## CuCdZnO3 (P3m1)
PBEsol results
magnetic moment: 0.08 Bohr magnetons per atom

## BaAlSiH (P3m1), -2.4% biaxial strain in the (0001) plane, other dimensions held
PBEsol results
remark: without LO-TO splitting
maximum zone-center phonon frequency (no LO-TO splitting): 1253 cm⁻¹

## Y6WO12 (R-3)
PBE results
computed band gap: 3.14 eV

## RuPtNi6 (Pmm2)
LDA results
magnetic moment: 0.39 Bohr magnetons per atom

## Ir2GeSi2 (I4/mmm)
MACE-MPA-0 (machine-learned potential) results
K0: 166 GPa

## tetragonal barium metaplumbate
PBEsol+D3(BJ) results
remark: doubtful: the gap is so narrow that the bands may be crossed or inverted
computed minimum direct band gap: 0.071 eV

## purple plague (AuAl2) (Fm-3m)
PET-OMAD-S (machine-learned potential) results
arithmetic mean of the Voigt and Reuss shear moduli: 36.29 GPa
aggregate Young's modulus Y (VRH): 97.29 GPa
elastic modulus C11: 133.2 GPa
elastic modulus C12: 85.84 GPa
elastic modulus C44: 48.33 GPa
Poisson's ratio νH in the Hill approximation: 0.340

## Pd2Pt2SeSTe2 (P3m1)
PET-OMat-S (machine-learned potential) results
remark: without LO-TO splitting
maximum zone-center phonon frequency (no LO-TO splitting): 171 cm⁻¹

## magnesium tin nitride (MgSnN2) (R3m)
PBE results
lowest optical-branch frequency at the BZ center (negative for an imaginary mode): 122.8 cm⁻¹

## ordered Ge0.25Si0.75O2 (P-4m2)
SevenNet-0 (machine-learned potential) results
formation energy from the elements: -2.51 eV per atom

## Au2ZnO4 (I4_1/amd)
PBEsol results
formation energy from the elements: -0.45 eV per atom

## ordered Ba0.5Sr0.5O (R-3m), P2/m order
rigid-ion Morse (force field) results
volume: 18.8 Å3/atom

## CaLu2CrO6 (R-3)
MACE-MPA-0 (machine-learned potential) results
elastic modulus C44: 36.71 GPa
Poisson's ratio νH in the Hill approximation: 0.299
longitudinal wave speed cL in a polycrystal: 5.163 km s⁻¹
vt (polycrystal): 2.765 km s⁻¹
elastic Debye temperature θD: 393.1 K

## TiSnS4 (P3m1)
MACE-MPA-0+D3(BJ) (machine-learned potential) results
volume: 20.6 Å3/atom

## GaAlSb2 (R3m)
PET-OMAD-S (machine-learned potential) results
formation energy from the elements: -0.12 eV per atom

## BiSbSeTe2, sheet, -1.5% biaxial strain in its plane
r²SCAN+D3(BJ) results
remark: doubtful
ionization energy: 5.22 eV